Calculated properties

formula & case & method & remark & result \\
\hline
the gas-phase protolysis RhCl2I + HI → RhClI2 + HCl & - & PW6B95-D3(BJ)//ωB97X-D3(BJ) & the same calculation in ωB97M-V missed its lab check on transition metals' reaction enthalpies; a ground state's spin is unsure & enthalpy change of the reaction at 298 K -43.1 kJ mol⁻¹ \\
gas-phase reaction SiCl(CH$_3$)(NH$_2$)$_2$ + NH$_3$ → SiCl(NH$_2$)$_3$ + CH$_4$ & - & CCSD(T)//ωB97X-D3(BJ) & - & enthalpy change of the reaction at 298 K -66.0 kJ mol⁻¹ \\
the gas-phase oxidative addition Pt(CH3)2(CO) + CH4 → PtH(CH3)3(CO) & - & PBE0-D3(BJ)//ωB97X-D3(BJ) & the same calculation in ωB97M-V missed its lab check on transition metals' reaction enthalpies; a species has a lower, rearranged form & enthalpy change of the reaction at 298 K 125.1 kJ mol⁻¹ \\
gas-phase addition of NH$_3$ to CrO$_2$Cl$_2$ to form CrO(NH$_2$)(OH)Cl$_2$ & - & r2SCAN-D4//ωB97X-D3(BJ) & not checked against measurements; spin-contaminated; hybrids probably favor this open-shell state too much & enthalpy change of the reaction at 298 K 56.3 kJ mol⁻¹ \\
insertion channel of the gas-phase SiF$_2$ + VOCl$_3$ reaction leading to VO(SiClF$_2$)Cl$_2$ & - & ωB97M-V//ωB97X-D3(BJ) & this method missed its lab check on transition metals' reaction enthalpies; a species has a lower, rearranged form & enthalpy change of the reaction at 298 K -121.4 kJ mol⁻¹; reaction Gibbs free energy (T = 100 °C, p = 1 bar) -61.4 kJ mol⁻¹; reaction Gibbs free energy (T = 200 °C, p = 1 bar) -44.2 kJ mol⁻¹; reaction Gibbs free energy (T = 300 °C, p = 1 bar) -27.1 kJ mol⁻¹; reaction Gibbs free energy (T = 400 °C, p = 1 bar) -9.9 kJ mol⁻¹ \\
the gas-phase reaction Ru(dmpd)2 + Si(OH)(NH2)3 → Ru(OSi(NH2)3)(dmpd) + Hdmpd & second reactant: a molecular model of a silanol on nitride; surface modeled: silicon nitride; Hdmpd: 2,4-dimethyl-1,3-pentadiene, dmpd: 2,4-dimethylpentadienyl & PBE0-D3(BJ)//ωB97X-D3(BJ) & not checked against measurements; the new group bends back onto the metal, which a surface may not allow & enthalpy change of the reaction at 298 K 88.7 kJ mol⁻¹ \\
NbH$_2$F$_3$ + AlH$_3$ → NbH$_3$F$_2$ + AlH$_2$F (gas-phase ligand exchange) & - & CCSD(T)//ωB97X-D3(BJ) & not checked against measurements & enthalpy change of the reaction at 298 K -74.1 kJ mol⁻¹ \\
insertion channel of the gas-phase GeH$_2$ + SiH$_2$I$_2$ reaction leading to GeH$_3$SiHI$_2$ & - & ωB97M-V//ωB97X-D3(BJ) & - & enthalpy change of the reaction at 298 K -173.6 kJ mol⁻¹; reaction Gibbs free energy (T = 100 °C, p = 1 bar) -117.7 kJ mol⁻¹; reaction Gibbs free energy (T = 200 °C, p = 1 bar) -102.1 kJ mol⁻¹; reaction Gibbs free energy (T = 300 °C, p = 1 bar) -86.6 kJ mol⁻¹; reaction Gibbs free energy (T = 400 °C, p = 1 bar) -71.2 kJ mol⁻¹ \\
gas-phase reaction WCl$_6$ + CH$_3$SH → W(CH$_3$S)Cl$_5$ + HCl & - & PBE0-D3(BJ)//ωB97X-D3(BJ) & the same calculation in ωB97M-V missed its lab check on transition metals' reaction enthalpies & enthalpy change of the reaction at 298 K -1.6 kJ mol⁻¹ \\
the gas-phase insertion CuI + SiCl2 → Cu(SiCl2I) & - & PBE0-D3(BJ)//ωB97X-D3(BJ) & the same calculation in ωB97M-V missed its lab check on transition metals' reaction enthalpies & enthalpy change of the reaction at 298 K -140.3 kJ mol⁻¹ \\
gas-phase reaction Mo(CO)5 + Si(NH2)4 → MoH(NHSi(NH2)3)(CO)5 & second reactant: a molecular model of an amino group; surface modeled: silicon nitride & ωB97M-V//ωB97X-D3(BJ) & not checked against measurements; the pair has a much lower bound form, so the molecule may stay on the site instead; the path may end in a higher isomer of the product & enthalpy change of the reaction at 298 K 23.4 kJ mol⁻¹; reaction Gibbs free energy (T = 100 °C, p = 1 bar) 84.0 kJ mol⁻¹; reaction Gibbs free energy (T = 200 °C, p = 1 bar) 101.0 kJ mol⁻¹; reaction Gibbs free energy (T = 300 °C, p = 1 bar) 118.0 kJ mol⁻¹; reaction Gibbs free energy (T = 400 °C, p = 1 bar) 134.9 kJ mol⁻¹ \\
reaction of MoCl$_4$ with Si$_2$Cl$_6$ to form Mo(SiCl$_3$)Cl$_3$ and SiCl$_4$ in the gas phase & - & ωB97M-V//ωB97X-D3(BJ) & not checked against measurements & enthalpy change of the reaction at 298 K -28.0 kJ mol⁻¹; reaction Gibbs free energy (T = 100 °C, p = 1 bar) -26.7 kJ mol⁻¹; reaction Gibbs free energy (T = 200 °C, p = 1 bar) -26.5 kJ mol⁻¹; reaction Gibbs free energy (T = 300 °C, p = 1 bar) -26.4 kJ mol⁻¹; reaction Gibbs free energy (T = 400 °C, p = 1 bar) -26.3 kJ mol⁻¹ \\
homogeneous gas reaction RuH$_2$(PF$_3$)$_4$ + Cl → RuH(PF$_3$)$_4$ + HCl (abstraction by Cl) & - & r2SCAN-D4//ωB97X-D3(BJ) & the same calculation in ωB97M-V missed its lab check on transition metals' reaction enthalpies & enthalpy change of the reaction at 298 K -115.1 kJ mol⁻¹ \\
the gas-phase abstraction Rh(Me-amd)(CO)2 + O → Rh(CH3NC(CH3)NCH2)(CO)2 + OH & Me-amd: N,N'-dimethylacetamidinate & PW6B95-D3(BJ)//ωB97X-D3(BJ) & the same calculation in ωB97M-V missed its lab check on transition metals' reaction enthalpies & enthalpy change of the reaction at 298 K -76.7 kJ mol⁻¹ \\
homogeneous gas reaction in which RuF5 and SiCl4 swap ligands to yield RuClF4 and SiCl3F & - & CCSD(T)//ωB97X-D3(BJ) & not checked against measurements & enthalpy change of the reaction at 298 K -126.0 kJ mol⁻¹ \\
gas-phase reaction Si(CH$_3$)$_4$ + CH$_3$SH → Si(CH$_3$)$_3$(SCH$_3$) + CH$_4$ & - & CCSD(T)//ωB97X-D3(BJ) & - & enthalpy change of the reaction at 298 K -65.1 kJ mol⁻¹ \\
protolytic ligand exchange Hf(N(CH$_3$)$_2$)4 + N$_2$H$_4$ → Hf(N(CH$_3$)$_2$)3(NH$_2$NH) + HN(CH$_3$)$_2$ in the gas phase & - & PBE0-D3(BJ)//ωB97X-D3(BJ) & the same calculation in ωB97M-V missed its lab check on transition metals' reaction enthalpies & enthalpy change of the reaction at 298 K -24.3 kJ mol⁻¹ \\
gas-phase oxidative addition Ru(CH3)Cp(CO) + GeH4 → RuH(GeH3)(CH3)Cp(CO) & - & ωB97M-V//ωB97X-D3(BJ) & this method missed its lab check on transition metals' reaction enthalpies & enthalpy change of the reaction at 298 K -142.1 kJ mol⁻¹; reaction Gibbs free energy (T = 100 °C, p = 1 bar) -81.0 kJ mol⁻¹; reaction Gibbs free energy (T = 200 °C, p = 1 bar) -64.5 kJ mol⁻¹; reaction Gibbs free energy (T = 300 °C, p = 1 bar) -48.2 kJ mol⁻¹; reaction Gibbs free energy (T = 400 °C, p = 1 bar) -32.1 kJ mol⁻¹ \\
AlF$_3$ + BBr$_3$ → AlBrF$_2$ + BBr$_2$F (gas-phase ligand exchange) & - & PBE0-D3(BJ)//ωB97X-D3(BJ) & not checked against measurements & enthalpy change of the reaction at 298 K -44.9 kJ mol⁻¹ \\
the gas-phase protolysis MoO2(acac)2 + HCOOH → MoO2(HCOO)(acac) + Hacac & Hacac: acetylacetone (enol), acac: acetylacetonate & r2SCAN-D4//ωB97X-D3(BJ) & the same calculation in ωB97M-V missed its lab check on transition metals' reaction enthalpies & enthalpy change of the reaction at 298 K 19.8 kJ mol⁻¹ \\
NbI$_5$ + Al(CH$_3$)$_2$Cl → NbClI$_4$ + Al(CH$_3$)$_2$I (gas-phase ligand exchange) & - & r2SCAN-D4//ωB97X-D3(BJ) & not checked against measurements & enthalpy change of the reaction at 298 K 1.0 kJ mol⁻¹ \\
formation of TiF$_3$ and GeH$_3$F from TiF$_4$ and GeH$_3$ via gas-phase abstraction & - & CCSD(T)//ωB97X-D3(BJ) & the same calculation in ωB97M-V missed its lab check on transition metals' reaction enthalpies & enthalpy change of the reaction at 298 K 15.1 kJ mol⁻¹ \\
the gas-phase protolysis W(CH3O)2Cl3 + CH3OH → W(CH3O)3Cl2 + HCl & - & PW6B95-D3(BJ)//ωB97X-D3(BJ) & the same calculation in ωB97M-V missed its lab check on transition metals' reaction enthalpies; strong spin-orbit coupling is left out & enthalpy change of the reaction at 298 K 10.0 kJ mol⁻¹ \\
gas-phase reaction Cu(Me-amd) → Cu + Me-amd & Me-amd: N,N'-dimethylacetamidinate & CCSD(T)//PBE0-D3(BJ) & not checked against measurements; the program warned about an electronic state & reaction enthalpy Δ$_r$H at T = 298 K 280.8 kJ mol⁻¹ \\
insertion channel of the gas-phase SiF$_2$ + WOF$_4$ reaction leading to WO(SiF$_3$)F$_3$ & - & ωB97M-V//ωB97X-D3(BJ) & this method missed its lab check on transition metals' reaction enthalpies & enthalpy change of the reaction at 298 K -131.9 kJ mol⁻¹; reaction Gibbs free energy (T = 100 °C, p = 1 bar) -73.7 kJ mol⁻¹; reaction Gibbs free energy (T = 200 °C, p = 1 bar) -57.5 kJ mol⁻¹; reaction Gibbs free energy (T = 300 °C, p = 1 bar) -41.3 kJ mol⁻¹; reaction Gibbs free energy (T = 400 °C, p = 1 bar) -25.2 kJ mol⁻¹ \\
homogeneous gas reaction in which PtCl2(CO) oxidatively adds GeH4 to afford PtH(GeH3)Cl2(CO) & - & PBE0-D3(BJ)//ωB97X-D3(BJ) & the same calculation in ωB97M-V missed its lab check on transition metals' reaction enthalpies; a species has a lower, rearranged form; the bond is only partly broken in the product & enthalpy change of the reaction at 298 K -124.9 kJ mol⁻¹ \\
the gas-phase abstraction MoH2(EtCp)2 + CH3 → MoH(EtCp)2 + CH4 & - & r2SCAN-D4//ωB97X-D3(BJ) & the same calculation in ωB97M-V missed its lab check on transition metals' reaction enthalpies & enthalpy change of the reaction at 298 K -140.5 kJ mol⁻¹ \\
reaction of WO$_2$Cl$_2$ with SiHCl$_3$ to form WO$_2$(SiCl$_3$)Cl and HCl in the gas phase & - & CCSD(T)//ωB97X-D3(BJ) & not checked against measurements & enthalpy change of the reaction at 298 K 120.2 kJ mol⁻¹ \\
gas-phase silylation MnCp2 + SiH4 → Mn(SiH3)Cp + CpH & - & r2SCAN-D4//ωB97X-D3(BJ) & not checked against measurements; a ground state's spin is unsure & enthalpy change of the reaction at 298 K 94.9 kJ mol⁻¹ \\
gas-phase abstraction Sc(MeCp)3 + OH → Sc(cyclo[C(CH2)CHCHCHCH])(MeCp)2 + H2O & - & PBE0-D3(BJ)//ωB97X-D3(BJ) & the same calculation in ωB97M-V missed its lab check on transition metals' reaction enthalpies & enthalpy change of the reaction at 298 K -145.8 kJ mol⁻¹ \\
gas-phase addition Ta((CH$_3$)$_3$CN)(N(CH$_3$)$_2$)3 + BCl$_3$ → Ta(BCl$_2$NC(CH$_3$)$_3$)(N(CH$_3$)$_2$)3Cl & - & PW6B95-D3(BJ)//ωB97X-D3(BJ) & not checked against measurements; a species has a lower, rearranged form & enthalpy change of the reaction at 298 K -183.3 kJ mol⁻¹ \\
the gas-phase protolysis Ta(CH3O)5 + HI → Ta(CH3O)4I + CH3OH & - & r2SCAN-D4//ωB97X-D3(BJ) & the same calculation in ωB97M-V missed its lab check on transition metals' reaction enthalpies & enthalpy change of the reaction at 298 K -20.5 kJ mol⁻¹ \\